| Crystal | Space group | System | Functional | Remark | Result |
|---|---|---|---|---|---|
| reaction Ru(EtCp)(dmpd)* → Ru(CH3C(CH2)CHC(CH2)CH2)(EtCp)* + H* on Ru(10-15) precovered with 1.2 (EtCp) per nm² | - | 1.69 nm² cell, dmpd: 2,4-dimethylpentadienyl | harmonic transition-state theory on optB88-vdW//rev-vdW-DF2 | the same calculation in rev-vdW-DF2 missed its lab check on clean surfaces' barriers; may be too fast, as any rise to the separated fragments isn't counted | lg(k_fwd/s⁻¹) at 200 °C 5.6; lg(k_fwd/s⁻¹) at 300 °C 6.9; lg(k_fwd/s⁻¹) at 400 °C 7.8; log10 γ (reaction probability per gas-phase collision with the surface, no blocking by the layer, 300 °C) 0.0 |
| Pd_4/θ-TaN(0001) with 1 ML NH occupying the next N sites | - | most stable cluster geometry obtained, surface reaction not included | RPBE | the same calculation in r2SCAN+rVV10 missed its lab check; a lower flat form between the capping groups may have been missed; this method wrongly makes the bulk metal magnetic; a cluster changed between flat and heaped in this method; an idealized termination | energy per metal atom referenced to the bulk phase of the metal 1.55 eV |
| amorphous In-Ga-Zn oxide (In:Ga:Zn = 2:3:1) | - | O atom (bonded to 3 In and 1 Zn; to 2 In and 1 Zn without the defect; 3.04 Å from the defect) at interstitial H (charge -1; as a hydroxyl; nearest metals Ga at 2.3 Å, In at 2.8 Å, In at 2.8 Å, In at 2.9 Å and Ga at 2.9 Å) | r2SCAN meta-GGA | such values missed their lab check; a learned potential made the glass; metals trap two of the electrons, and in HSE06 such forms are almost never as stable as charge +1; includes a lasting rearrangement of the glass | NQCC C_Q for ¹⁷O 2.09 MHz; η (EFG) 0.12 |
| amorphous InGaZnO_x (In/Ga/Zn molar ratio 1/2/1) | - | O atom (bonded to 2 In and 2 Ga; 3.42 Å from the defect) at an O vacancy (charge +2; the missing O was bonded to 1 In, 1 Ga and 2 Zn; nearest metals Ga at 2.5 Å, In at 2.6 Å, Zn at 2.6 Å, Zn at 3.4 Å and Ga at 3.5 Å) | r2SCAN meta-GGA | such values missed their lab check; a learned potential made the glass; the sign means little, as η is near 1 | NQCC C_Q for ¹⁷O 2.15 MHz; η (EFG) 0.90 |
| diamond (Fd-3m) with Ga on 0.781% of the C sites (1.4×10²¹ cm⁻³) | - | periodic array of neutral dopants, at the undoped r2SCAN lattice, no spin-orbit coupling | TASK on r²SCAN geometries | not checked against measurements; its carriers are neither clearly free nor bound; the valence band edge is ill-defined | calculated average energy above E_v of the dopant-induced gap band in the majority-spin channel 0.15 eV; calculated lower edge of the majority-spin in-gap impurity band relative to the VBM -0.08 eV; calculated top of the majority-spin in-gap impurity band relative to the VBM 0.49 eV; majority-spin in-gap impurity band (IB) filling factor 82 %; Ga-projected weight of the in-gap impurity band (majority spin) 18 %; degree of localisation of the majority-spin in-gap impurity band on the atoms neighbouring Ga 26 % |
| α-aluminum fluoride | R3̄c | vanadium substitutional on Al | HSE06 hybrid DFT | - | shortest V–F bond length, q = +2 1.76 Å; V dopant offset from the lattice site at q = +2 0.00 Å; shortest V–F bond length, q = +1 1.81 Å; V dopant offset from the lattice site at q = +1 0.00 Å; shortest V–F bond length, q = 0 1.91 Å; V dopant offset from the lattice site at q = 0 0.00 Å |
| hydrogen interstitial (H_i) in the vicinity of the bixbyite In₂O₃(001)–amorphous Al₂O₃ interface | - | 2.1 Å into the amorphous Al2O3 from interface 1, bonded to 1 O at charge +1, bonded to 1 Al at charge -1, Fermi level at the VBM of bixbyite In2O3, against H2 molecules | r2SCAN meta-GGA | one site in one model; not checked against measurements | defect formation energy E_f for q = +1 -2.62 eV; defect formation energy E_f for q = -1 4.16 eV |
| calcium fluoride | Fm3̄m | interstitial Co atom, Δμ_i = 0 for all elements, relative to the elemental phases | r²SCAN with HSE06 band edges | a lower state may be missing; an unsure finite-size correction; not checked against measurements | formation energy for E_F in the middle of the band gap 2.85 eV; energetically most favorable charge state, Fermi level halfway between VBM and CBM 2 e |
| F/AlN(0001) at θ = 0.75 F per surface Al | - | surface Al atom (bonded to 3 N, and to C of the adsorbate; 1.8 Å below the adsorbate-free surface's top heavy atom; one of 2 alike) beside intact adsorbed SiMe3Cl, adsorption density 1.00 nm⁻² | r²SCAN ΔSCF on r²SCAN+rVV10 geometries | its lab check passed, but had no case like this; the slab has an unscreened polarization field; the slab's own field lowers the top's lines by roughly 0.55 eV against the substrate's; its calibration, in a metal, may not carry over; at best metastable, as a reacted form is lower; a bond of the surface opens | Al 2p3/2 BE (vs. E_vac of the adsorbate-free surface, one-point calibration to experiment) 80.73 eV |
| the gas-phase dissociative electron attachment e⁻ + Ru(NH2)(hfac)(CO)2 → Ru(NH2)(CO)2⁻ + hfac | - | hfac: hexafluoroacetylacetonato | ωB97M-V//ωB97X-D3(BJ) | not checked against measurements | thermodynamic threshold (T = 0 K) 1.75 eV |
| aqueous cleavage of the Si-N bond of Si(SiH3)2(NH2)-NHSiH3 (a cluster model of silicon-rich nitride) by water | - | associative pathway in pure water, 3 extra explicit H2O | r²SCAN-D4/SMD//B3LYP-D4 | this method missed its lab check | Gibbs free energy of the reactant complex relative to the separated reactants at 25 °C 10.4 kJ/mol; G_rel of the Si–O bond-forming, H-transfer transition state TS1 (25 °C, zero at separated reactants) 64.0 kJ/mol; relative Gibbs energy of intermediate 1 (adduct, 25 °C, separated reactants = 0) 2.0 kJ/mol; TS2 free energy vs. free reactants (2 H transfers, 25 °C) 60.2 kJ/mol; Gibbs free energy of the second intermediate (adduct) relative to the separated reactants at 25 °C 25.7 kJ/mol; G(TS3, Si-N breaking + H transfer) − G(separated reactants) at 25 °C 42.6 kJ/mol |
| non-crystalline InGaZnO₄ formed by cooling at 270 kelvin per picosecond | - | In atom (bonded to 6 O; 3.76 Å from the defect) (the lower in coupling of 2 such) at an O vacancy with one H 4.6 Å away (charge +1; as H on metal; the missing O was bonded to 1 In and 3 Zn; the metals nearest to the vacant site are Zn at 1.9 Å, Zn at 2.3 Å, In at 2.6 Å, Zn at 2.9 Å and Ga at 3.2 Å) | HSE06 on r²SCAN geometries | such values missed their lab check, which had only other elements; a learned potential made the glass; includes a lasting rearrangement of the glass; the sign means little, as η is near 1 | ¹¹⁵In quadrupolar coupling constant C_Q -215 MHz |
| α-In₂Se₃-type In₂Se₂Te monolayer ordered Se-In-Se-In-Te upward | - | relative to polar (tetrahedral site at bottom), AbCaB stacking with both metal sites octahedral and the middle anion centred, polar lattice | r²SCAN+rVV10 | not checked against measurements; rough, as the gap is nearly or fully closed | energy difference ΔE with respect to the polar phase 201.08 meV per 5-atom cell |
| tungsten disilicide | I4/mmm | vanadium interstitial migration | r2SCAN meta-GGA | - | transition-state vanadium magnetic moment 0 μB; saddle-point relaxation volume 22.8 Å³; minimum V-Si distance at the transition state 2.05 Å; minimum V-W distance at the transition state 2.41 Å |
| lutetium-doped wurtzite GaN (33.3% of cation sites) | - | uniform switching path through layered-hexagonal, (0001) film, ε_biax = +2%, one quasirandom Ga₃₂Lu₁₆N₄₈ cell | HSE06 on r²SCAN+rVV10 geometries | not checked against measurements | polarisation switching barrier 270.6 meV per formula unit |
| reactant complex of the gas-phase ligand exchange Al(CH3CH(CH3)O)(CH3)2 + SiCl(CH3)3 → Al(CH3CH(CH3)O)(CH3)Cl + Si(CH3)4 | - | spin-zero state | PW6B95-D3(BJ)//ωB97X-D3(BJ) | not checked against measurements | ΔH(298 K) relative to separated reactants -39.6 kJ/mol |
| a Ge dangling bond (backed by three Si) near the interface of SiO2 on relaxed Si0.75Ge0.25(001) | - | 0.5 Å into the Si0.75Ge0.25 from interface 2, total charge 0, reaction: Ge• + HCl → Ge-Cl + H | HISS + transition-state theory with a kT/h prefactor | one path at one site in one model; the released atom ends up bonded, not free; not checked against measurements | lg(k_f/s⁻¹), ZPE-corrected, at 125 °C 0.2; lg(k_f/s⁻¹), ZPE-corrected, at 400 °C 5.7; zero-point-corrected log10 of the reverse reaction rate in s⁻¹ at 125 °C 1.1; zero-point-corrected log10 of the reverse reaction rate in s⁻¹ at 400 °C 6.2 |
| Al(111) (clean surface) | - | ordered monolayer of the thiol C6HF5S (R-SH → RS* + ½ H2, R = pentafluorophenyl), 3.63 molecules/nm², 2 per cell | optB88-vdW on rev-vdW-DF2 geometries | not checked against measurements; a thicker slab binds a little more weakly | ΔE_rxn per molecule (vs uncoated surface + gas, negative if favourable) -1.66 eV |
| gaseous ZrCl3(dmae) | - | name: trichloro(2-dimethylaminoethoxo)zirconium | binary-encounter-Bethe (BEB) theory on Hartree-Fock orbitals with an ωB97M-V threshold | not checked against measurements | total electron impact ionisation cross-section at 100 eV 25.0 Å²; total electron impact ionisation cross-section at 200 eV 20.1 Å²; total electron impact ionisation cross-section at 500 eV 11.9 Å²; total electron impact ionisation cross-section at 1000 eV 7.20 Å² |
| 4H-silicon carbide | - | Mg-vacancy pair (Mg_Si–V_Si), both on k sites of Si, spin moment 0 μB in charge state 0 and 1 μB in charge state -1, metastable in charge state -1 | HSE06 + one-dimensional multiphonon theory | the same atoms are lower as another defect; the spin is unsure; may be a broken-symmetry spin state; from an extrapolated curve; other routes probably dominate; such values missed their lab check badly, and real capture can be far faster | direct nonradiative multiphonon hole capture cross section at T = 300 K, initial charge state -1 3e-20 cm²; direct nonradiative multiphonon hole capture cross section at T = 150 K, initial charge state -1 2.9e-20 cm²; direct nonradiative multiphonon hole capture cross section at T = 450 K, initial charge state -1 6.3e-20 cm²; direct multiphonon rate coefficient for hole capture at T = 300 K into the defect with initial charge q = -1 2.8e-13 cm³/s; thermal activation energy of σ_p near 300 K, hole capture by the defect in charge state -1 0.03 eV |
| monoclinic gallium oxide | - | Fe-Mg pair (Fe_Ga–Mg_Ga), charge +1, spin 3/2, on the Ga site with 6 O at a mean 2.00 Å and the Ga site with 6 O at a mean 2.00 Å, about C1 symmetry, nucleus: O with 1 Fe at 1.83 Å and 2 Ga at 1.91 to 2.05 Å, 1.83 Å from the atom with the most spin | PBEsol on HSE06 geometries | the ground state is unsure | ¹⁷O Fermi contact term -4.75 MHz; ¹⁷O anisotropic hfi parameter (A∥ − a)/2 5.57 MHz; oxygen-17 quadrupole coupling constant (QCC) -4.79 MHz; Voronoi spin population of the atom 0.141 electrons |
| Zr-substituted perovskite PbTiO₃ (6 Zr on Ti sites per 8 formula units) | - | disorder modeled by one quasirandom supercell at zero stress | r²SCAN+rVV10 | not checked against measurements | ΔE vs. 0.25 PbTiO₃ (perovskite) + 0.75 PbZrO₃ (perovskite) 37.7 meV per formula unit |
| C14 YOs2 | P63/mmc | - | r2SCAN meta-GGA | not checked against measurements; the phonons aren't converged; the lattice has imaginary phonons at 295 K in one or more functionals | resistivity–mean free path product for transport along a, constant-λ approximation 12.7 ×10⁻¹⁶ Ω m²; resistivity–mean free path product for transport along c, constant-λ approximation 7.81 ×10⁻¹⁶ Ω m²; ρλ averaged over directions at constant λ 10.5 ×10⁻¹⁶ Ω m² |
| β-Si₃N₄(101̄0) with NH₂ and NH coverages of 4.5 and 4.5 nm⁻² | - | etch step (*N)SiF3 + HF(g) + HF(g) → *NH + HF(g) + SiF4(g) (HF breaking the last Si-N back bond, with a second HF as the proton's relay; once the site has reacted with 2 HF; the site also has a dative bond to *NH2), 1.32 nm² supercell | r²SCAN+rVV10 | - | slab HOMO energy vs. vacuum before the reaction step -4.98 eV; lowest unoccupied level of the slab relative to the vacuum level before reaction -0.89 eV; vacuum-referenced energy of the slab's highest occupied state after reaction and desorption of any volatile product -4.73 eV; E_LUMO − E_vac of the slab (after the step, any gaseous product desorbed) -0.75 eV |
| a-HfO₂ terminated by OH at an areal density of 6.7 nm⁻² | - | band of the O-H stretch of weakly hydrogen-bonded OH bonded to two Hf (one mode per cell) at the reacting site after the step O-H* + O-HfCl3* → (O)2HfCl2* + HCl (earlier: HfCl4 binds at O-H and loses Cl as HCl), 1.2 nm² supercell | rev-vdW-DF2 | not checked against measurements; one small patch, and a learned potential made the glass; the product may have lower forms | surface-normal component of the infrared intensity per cell 48 km/mol |
| low-cristobalite SiO₂(101) (NH₂ coverage: 4.9 nm⁻²) | - | band of the Hf-N stretch of N bonded to two C and Hf (mixed with the rock of NH2 bonded to Hf and Si; the lower in wavenumber of 2 such; one mode per cell) at the reacting site after the step N-H* + Hf(NEtMe)4 → N-Hf(NEtMe)3* + HNEtMe, 1.6 nm² supercell | rev-vdW-DF2 | one of several forms of this termination; the product may have lower forms | mean bond length ⟨r⟩ of the stretching bonds 2.070 Å |
| homogeneous gas-phase silylation step InCl₃ + Si₂Cl₆ → In(SiCl₃)Cl₂ + SiCl₄ | - | - | CCSD(T)//ωB97X-D3(BJ) | not checked against measurements | enthalpy of reaction at 298 K -20.9 kJ/mol |
| an O vacancy near the interface of monoclinic ZrO2(001) on amorphous SiO2 | - | 5.9 Å into the monoclinic ZrO2 from interface 2, at a site bonded to 3 Zr | HSE06 hybrid DFT | one site in one model; this method missed its lab check | isotropic HFCC (91Zr) of the atom with the largest spin population, charge state +1 -78.9 MHz |
| tetragonal SrTiO3 | I4/mcm | Co on Ti's site, net spin 4 μB at charge -1 and 3 μB at charge -2 | HSE06 hybrid DFT | depends on the cell's size; may include a distortion of the host itself; such values missed their lab check | Franck–Condon relaxation energy in charge state -1 after a vertical transition from charge state -2 0.93 eV; dimensionless Huang–Rhys coupling constant S for the defect relaxing in charge state -1 from its charge -2 geometry 18; effective phonon energy ħΩ in charge state -1, along the -1/-2 configuration coordinate 43 meV; Franck–Condon relaxation energy in charge state -2 after a vertical transition from charge state -1 1.01 eV; dimensionless Huang–Rhys coupling constant S for the defect relaxing in charge state -2 from its charge -1 geometry 18; effective phonon energy ħΩ in charge state -2, along the -1/-2 configuration coordinate 46 meV |
| non-crystalline In-Ga oxide of metal composition In:Ga = 3:1 | - | O atom (bonded to 3 In and 1 Ga; 3.99 Å from the defect) at interstitial H (charge +1; as a hydroxyl; nearest metals Ga at 2.5 Å, In at 2.5 Å, Ga at 2.7 Å, In at 2.7 Å and Ga at 3.0 Å) | HSE06 on r²SCAN geometries | such values missed their lab check; a learned potential made the glass; includes a lasting rearrangement of the glass | NQCC C_Q for ¹⁷O 2.47 MHz |
| bare monoclinic WO3(001) | - | ordered monolayer of the carboxylic acid C8H8O2 (R-COOH → RCOO* + H*, R = benzyl, H* on a surface anion), 1.84 molecules per nm², 1 per cell | rev-vdW-DF2 | this kind of calculation missed its lab check; such tilts were far too large; protons moved, so the layer isn't quite the equation's product | chain tilt with respect to the substrate normal 75 degrees |
| reaction Si3H8* → SiH3SiH2* + SiH3* on Si-terminated MnP-type RhSi(011) (axes b < a < c) precovered with 10.1 F per nm² | - | 1.58 nm² surface supercell | harmonic transition-state theory on rev-vdW-DF2 | this method missed its lab check on clean surfaces' barriers; the layer has a lower arrangement that the search missed; the surface itself rearranges; counts from the reactant's rearranged layer; the top may be too high, as its layer is in a higher form than the reactant's; may include a further rebuilding of the surface; only an estimate, as no saddle converged | log10 γ (reaction probability per gas-phase collision with the surface, no blocking by the layer, 300 °C) -7.9 |